First-principles data

gas-phase dissociation SiMe3(CH2tBu) → SiMe2(CH2tBu) + CH3 by ωB97M-V//ωB97X-D3(BJ) (remark: not checked against measurements) -> bond dissociation energy at 0 K 3.97 eV
reaction NiO(dmap)* → NiO* + dmap* on Ni(111), dmap: 1-dimethylamino-2-propoxide by r2SCAN+rVV10//rev-vdW-DF2 (remark: this method puts whole depositions too far uphill) -> reaction energy (each species adsorbed separately) 0.51 eV
LiRh2Ge in Fm-3m, r2SCAN structure by LAK -> product ρλ of resistivity and mean free path (constant mean free path) 11.0 ×10⁻¹⁶ Ω m²
NH₂/NH-terminated β-Si₃N₄(0001) with 6.0 NH₂ nm⁻² and 6.0 NH nm⁻², C atom (in C6H18HfN3; bonded to 2 H, N and C; one of 2 alike) of the adsorbed product of the step N-Hf(NEtMe)3* + NH3 → N-Hf(NH2)(NEtMe)2* + HNEtMe (earlier: Hf(NEtMe)4 binds at N-H and loses NEtMe as HNEtMe), surface coverage 0.67 nm⁻² by r2SCAN+rVV10 (remark: the product may have lower forms) -> shortest bond length C-H 1.09 Å, longest bond length C-H 1.10 Å, bond length C-N 1.45 Å, bond length C-C 1.53 Å, height above the adsorbate-free surface's top heavy atom 2.8 Å